SevenNet-0 (machine-learned potential) gives Ba$_8$ZnHg$_3$As$_2$P$_6$ (No. 1) (remark: doubtful: it relaxed to a cell whose proportions differ from the given one's by over 8%) a mean atomic volume of 32.5 A^3/atom.
DFT (r2SCAN) gives $\mathrm{Mn_{Nb}}$ in ordered Ta$_{0.5}$Nb$_{0.5}$C (No. 187) (1 out of 8) a mean density of states in a window of roughly ±0.4 eV centred on E$_F$ of 0.348 states/eV per atom, a spin polarisation near the Fermi level of 1.32 %, a M$_{tot}$ per cell of 4.492 μ_B and a highest spin moment of any atom of 3.539 μ_B.
DFT (LDA) predicts that Pb$_4$Sn$_4$Se$_3$Te$_5$ (No. 8) (remark: doubtful: it includes the strain energy of another functional's geometry) has an enthalpy of formation of -0.32 eV/atom.
r²SCAN0 gives neutral $\mathrm{V_{O}}$ (site 6 of 6) in CdSnO$_2$ (No. 6) (24-atom supercell) a calculated maximum bandgap in the neighbourhood of the Fermi energy of 1.596 eV and a calculated energy of the lowest unoccupied state relative to the highest occupied state of 1.596 eV.
HSEsol predicts that a (110) slab of ordered In$_{0.5}$Ga$_{0.5}$As (No. 122) (d$_{slab}$ = 6.2 Å) has an E$_{vac}$ − E$_{VBM}$ of 5.43 eV.
WC gives Sr$_2$ZnReO$_6$ (No. 87) a magnetic moment per atom of 0.10 μ_B/atom.
MS-B86bl predicts that Nb$_3$Co (No. 223) has a mean density of states in a window of roughly ±0.4 eV centred on E$_F$ of 0.995 states/eV per atom.
DFT (r2SCAN) predicts that $\mathrm{N_{O}}$ (5-fold site) in Sr$_2$CrNbO$_6$ (No. 12) (1 out of 18) (remark: not the ground state) has a M$_{tot}$ per cell of 8 μ_B and a highest spin moment of any atom of 2.433 μ_B.